Formula  Space group  Functional  Elastic Debye temperature [K]
monoclinic SnGeS₃Se  C2/m  DFT-r2SCAN  307.4
cubic Ti₃NbC₄  Pm3̄m  DFT-r2SCAN  899.0
HfVO4  P21/c  PET-OMat-S (machine-learned potential)  555.0
orthorhombic Y₃NbO₇  Cmcm  MACE-MPA-0 (machine-learned potential)  556.1